Simulation summary

r²SCAN + SOC gives CaCuN in C2/c a SOC-induced valence-band spin splitting of 0.00 meV, a valence-band spin-splitting coefficient α of 0.00 eV Å, a conduction band spin-splitting energy of 0.00 meV and a k-linear conduction-band spin-splitting coefficient of 0.00 eV Å.
DFT-r2SCAN gives MgZr$_2$Ru$_5$B$_2$ in P4/mbm, No. 127 a CIELAB lightness L* of 74, an a* value of 2, a b* (CIELAB color) of -2 and a chroma C* of 3.
r²SCAN shifted to the HSE06 gap predicts that HfTi$_2$Pt$_4$Sb$_4$ in I$\bar{4}$2m, No. 121 has an ordinary-ray index of refraction at a wavelength of 589 nm of 5.45 and a n (E ∥ c, λ = 589 nm) of 5.29.
DFT-r2SCAN predicts that VRhIrPt in Pmmm, No. 47 has a ρλ along the worst axis of 8.16 ×10⁻¹⁶ Ω m² and a spin polarisation of the current of 16 %.